First-principles data

intermetallic Pt2VGa (P4/mmm, No. 123) / r2SCAN / quadrupole coupling size (Ga) 12.5 MHz / highest NQR line (Ga) 6.26 MHz
potassium calcium technetium oxide (K3Ca2TcO6) (C2/m, No. 12) / r2SCAN / quadrupole coupling size (Tc) 32.1 MHz / highest NQR line (Tc) 5.33 MHz
cesium copper chromium sulfide (Cs2Cu2CrS4) (P42/mcm, No. 132) / r2SCAN / quadrupole coupling size (Cu) 10.9 MHz / highest NQR line (Cu) 5.49 MHz / field gradient Vzz (Cr) 0.99 ×10²¹ V/m² / field gradient's asymmetry (Cr) 0.00 / quadrupole coupling size (Cr) 3.59 MHz / highest NQR line (Cr) 1.80 MHz
CrGeS3 (R-3, No. 148) / r2SCAN+rVV10 / quadrupole coupling size (Ge) 39.6 MHz / highest NQR line (Ge) 6.61 MHz / field gradient Vzz (S) 11.7 ×10²¹ V/m² / field gradient's asymmetry (S) 0.33 / quadrupole coupling size (S) 19.7 MHz / highest NQR line (S) 10.0 MHz
intermetallic Ba2MgAg6Ga (R-3m, No. 166) / r2SCAN / quadrupole coupling size (Mg) 10.6 MHz / highest NQR line (Mg) 3.19 MHz / field gradient Vzz (Ag) -8.62 ×10²¹ V/m² / field gradient's asymmetry (Ag) 0.68 / field gradient Vzz (Ga) 5.18 ×10²¹ V/m² / field gradient's asymmetry (Ga) 0.00
intermetallic Sr2MgAu3Al4 (P-4m2, No. 115) / r2SCAN / quadrupole coupling size (Mg) 3.59 MHz / highest NQR line (Mg) 1.08 MHz
BaPdAuIn2 (P4/nmm) / r2SCAN / quadrupole coupling size (Pd) 126 MHz / highest NQR line (Pd) 37.7 MHz
ScMg2ZrCu2Au2 (P-4m2) / r2SCAN / quadrupole coupling size (Zr) 3.85 MHz / highest NQR line (Zr) 1.15 MHz / field gradient Vzz (Cu) -0.31 ×10²¹ V/m² / field gradient's asymmetry (Cu) 0.28 / quadrupole coupling size (Cu) 1.66 MHz / highest NQR line (Cu) 0.839 MHz
Cu2IrGa (P4/mmm) / r2SCAN / quadrupole coupling size (Ga) 29.8 MHz / highest NQR line (Ga) 14.9 MHz
HfNbSb (Pnma) / r2SCAN / quadrupole coupling size (Nb) 51.0 MHz / highest NQR line (Nb) 8.26 MHz / field gradient Vzz (Sb) 6.51 ×10²¹ V/m² / field gradient's asymmetry (Sb) 0.30 / quadrupole coupling size (Sb) 85.4 MHz / highest NQR line (Sb) 25.2 MHz
intermetallic La2Ru2Al (Cmce, No. 64) / r2SCAN / quadrupole coupling size (Ru) 180 MHz / highest NQR line (Ru) 51.4 MHz / field gradient Vzz (Al) -4.42 ×10²¹ V/m² / field gradient's asymmetry (Al) 0.92 / quadrupole coupling size (Al) 15.7 MHz / highest NQR line (Al) 4.20 MHz
cesium zinc indium fluoride (CsZn2In2F7) (R32, No. 155) / r2SCAN / quadrupole coupling size (Zn) 11.3 MHz / highest NQR line (Zn) 3.39 MHz / field gradient Vzz (In) -13.9 ×10²¹ V/m² / field gradient's asymmetry (In) 0.00 / quadrupole coupling size (In) 259 MHz / highest NQR line (In) 43.1 MHz
sodium aluminum telluride (NaAlTe2) (I4/mcm, No. 140) / r2SCAN+rVV10 / quadrupole coupling size (Al) 1.47 MHz / highest NQR line (Al) 0.442 MHz / field gradient Vzz (Te) -23.4 ×10²¹ V/m² / field gradient's asymmetry (Te) 0.61
tantalum vanadium telluride (TaV3Te8) (R-3m, No. 166) / r2SCAN+rVV10 / quadrupole coupling size (V) 4.36 MHz / highest NQR line (V) 0.894 MHz
CsSmTiS4 (P21/m) / r2SCAN+rVV10 / quadrupole coupling size (Ti) 18.8 MHz / highest NQR line (Ti) 3.88 MHz
intermetallic La2YZn2Ga2 (R-3m, No. 166) / r2SCAN / quadrupole coupling size (Ga) 7.86 MHz / highest NQR line (Ga) 3.93 MHz